Simulation summary

At the PBEsol level, the (112̄0) surface plane of Nb₅Si₃B (space group P6₃/mcm) shows an electron work function of 4.51 eV.